Computed values

compound	space group	method	remark	formation energy referenced to the Cmc21 phases of K₂S₃ and K₂Se₃ [meV per atom]
ordered K₂Se₁.₅S₁.₅	P1	GGA-PBE	doubtful: it includes the strain energy of another functional's geometry	24.36